Computed values

At the r2SCAN meta-GGA level, interstitial H near the interface of SiO2 on the polar faces of 4H-SiC (model 3) (2.3 Å into the 4H-SiC from interface 2, the C face, (000-1), of 4H-SiC against SiO2, bonded to 1 C at charge +1, bonded to 3 Si at charge -1) (remark: one site in one model; a metastable level in HSE06; its depth differs with its charge; the same calculation in HSE06 missed its lab check) shows a (0/-1) charge transition level above the VBM of 4H-SiC of 1.18 eV. At the HSE06 hybrid DFT level, the Si vacancy (V_Si) near the Al₂O₃/4H-SiC(0001) interface (within the 4H-SiC layer, 4.0 Å from its C-polar (000-1) face adjoining Al₂O₃ at interface 2, site bonded to 4 C) (remark: one site in one model; the defect moves or rebonds away from this site; includes a wider rearrangement of the stack; involves a charge that breaks a bond of the interface's own; not converged with the cell's size; this method missed its lab check) shows a (+2/-2) charge transition level above the VBM of 4H-SiC of 1.18 eV, an EC − ε(+2/-2) of 4H-SiC of 1.95 eV, a (+2/-2) charge transition level above the VBM of amorphous Al₂O₃ of 3.71 eV, a (+2/-2) charge transition level below the CBM of amorphous Al₂O₃ of 1.73 eV, a (-2/-3) charge transition level above the VBM of 4H-SiC of 2.41 eV and an EC − ε(-2/-3) of 4H-SiC of 0.72 eV.